With r²SCAN, we obtain for PbBiOsO6 (space group P-31c) a V/N of 15.0 Å³/atom.

Calculations on Au4GeP10 (space group R3m, No. 160) with r²SCAN yield a V/N of 19.0 Å³/atom.

With r²SCAN+rVV10, we obtain for Pu2TlNaCl8 (space group P2/m, No. 10) a V/N of 30.2 Å³/atom.

Calculations on BaCr4S7 (space group P21/c) with r²SCAN yield a V/N of 19.2 Å³/atom.

Calculations on Ti10C9 (space group C2/c, No. 15) with r²SCAN yield a V/N of 10.7 Å³/atom.

With r²SCAN, we obtain for AgY3C (space group Pm-3m, No. 221) a V/N of 23.5 Å³/atom.

Calculations on Ta6Mo2Rh (space group C2/m) with r²SCAN yield a V/N of 16.9 Å³/atom.

With r²SCAN, we obtain for CsPa(PO4)2 (space group P-3) a V/N of 18.6 Å³/atom.